Simulation summary

crystal, symmetry, method, result
ScCoIrB2, "I-4m2, No. 119", r2SCAN, n(B 2p) per atom summed over filled states 2.6; normalized first moment of the occupied B 2p projected density of states about EF -4.06 eV
AuGe(PO4)2, "C2/m, No. 12", r2SCAN, n(P 3p) per atom summed over filled states 1.1; occupied P 3p band centre relative to the VBM -6.07 eV; n(O 2p) per atom summed over filled states 5.0; occupied O 2p band centre relative to the VBM -3.77 eV
Bi2MnScO6, "C2/c, No. 15", r²SCAN+U, n(Sc 3d) per atom summed over filled states 1.2; occupied Sc 3d band centre relative to the VBM -3.34 eV; n(O 2p) per atom summed over filled states 5.0; occupied O 2p band centre relative to the VBM -2.85 eV
La6NTe5, "C2/m, No. 12", r²SCAN+rVV10, n(Te 5s) per atom summed over filled states 1.6; normalized first moment of the occupied Te 5s projected density of states about EF -11.93 eV; n(Te 5p) per atom summed over filled states 4.4; normalized first moment of the occupied Te 5p projected density of states about EF -3.66 eV
MnFeCrO4, "P4_122, No. 91", r²SCAN+U, n(Mn 3d) per atom summed over filled states 5.2; occupied Mn 3d band centre relative to the VBM -2.53 eV; n(Fe 3d) per atom summed over filled states 5.7; occupied Fe 3d band centre relative to the VBM -6.27 eV; n(Cr 3d) per atom summed over filled states 4.1; occupied Cr 3d band centre relative to the VBM -2.50 eV
YZn2Ge, "P4/mmm, No. 123", r2SCAN, n(Y 4d) per atom summed over filled states 2.8; normalized first moment of the occupied Y 4d projected density of states about EF -2.51 eV; n(Zn 3d) per atom summed over filled states 10; normalized first moment of the occupied Zn 3d projected density of states about EF -7.48 eV; n(Ge 4s) per atom summed over filled states 1.5; normalized first moment of the occupied Ge 4s projected density of states about EF -8.57 eV
La4Ru3, "C2/m, No. 12", r2SCAN, n(La 5d) per atom summed over filled states 2.2; normalized first moment of the occupied La 5d projected density of states about EF -1.92 eV; n(La 4f) per atom summed over filled states 0.2; normalized first moment of the occupied La 4f projected density of states about EF -1.44 eV; n(Ru 4d) per atom summed over filled states 7.4; normalized first moment of the occupied Ru 4d projected density of states about EF -1.82 eV
Na2PbNpO6, "P2_1/c, No. 14", r2SCAN, n(Pb 6s) per atom summed over filled states 1.0; occupied Pb 6s band centre relative to the VBM -7.30 eV; n(Pb 6p) per atom summed over filled states 0.9; occupied Pb 6p band centre relative to the VBM -3.95 eV; n(Np 6d) per atom summed over filled states 1.7; occupied Np 6d band centre relative to the VBM -3.43 eV
Sr2RuZnN, "P4/mmm, No. 123", r2SCAN, n(Ru 4d) per atom summed over filled states 7.3; normalized first moment of the occupied Ru 4d projected density of states about EF -1.92 eV; n(Zn 3d) per atom summed over filled states 10; normalized first moment of the occupied Zn 3d projected density of states about EF -7.41 eV; n(N 2p) per atom summed over filled states 4.2; normalized first moment of the occupied N 2p projected density of states about EF -4.25 eV
Bi3O2S3, I4/mmm, r²SCAN+rVV10, n(S 3p) per atom summed over filled states 4.6; occupied S 3p band centre relative to the VBM -2.88 eV
Tl2InCrCl6, R-3, r²SCAN+U+rVV10, n(Tl 6s) per atom summed over filled states 1.9; occupied Tl 6s band centre relative to the VBM -3.91 eV; n(Tl 6p) per atom summed over filled states 0.7; n(In 5s) per atom summed over filled states 1.8; occupied In 5s band centre relative to the VBM -2.10 eV; n(In 5p) per atom summed over filled states 0.9
K2HoErTe4, "P2/m, No. 10", r²SCAN+rVV10, n(K 3p) per atom summed over filled states 6.0; occupied K 3p band centre relative to the VBM -13.87 eV; n(Ho 5d) per atom summed over filled states 1.8; n(Er 5d) per atom summed over filled states 1.8; n(Te 5s) per atom summed over filled states 1.7; occupied Te 5s band centre relative to the VBM -10.23 eV
TlInSiS4, Pnma, r²SCAN+rVV10, n(Si 3p) per atom summed over filled states 2.2; n(S 3p) per atom summed over filled states 4.6; occupied S 3p band centre relative to the VBM -2.12 eV
YCoB4, "Pbam, No. 55", r2SCAN, n(Y 4d) per atom summed over filled states 2.0; normalized first moment of the occupied Y 4d projected density of states about EF -4.36 eV; n(Co 3d) per atom summed over filled states 7.7; normalized first moment of the occupied Co 3d projected density of states about EF -2.52 eV; n(B 2p) per atom summed over filled states 2.5; normalized first moment of the occupied B 2p projected density of states about EF -4.62 eV
Ca(XeF2)4(AsF6)2, P21, r²SCAN+rVV10, n(As 4s) per atom summed over filled states 0.6; occupied As 4s band centre relative to the VBM -9.02 eV; n(As 4p) per atom summed over filled states 0.9; occupied As 4p band centre relative to the VBM -5.23 eV; n(Xe 5p) per atom summed over filled states 4.6; occupied Xe 5p band centre relative to the VBM -2.00 eV
KF2, "C2, No. 5", r2SCAN, n(K 3p) per atom summed over filled states 6.0; occupied K 3p band centre relative to the VBM -9.21 eV; n(F 2p) per atom summed over filled states 5.4; occupied F 2p band centre relative to the VBM -1.02 eV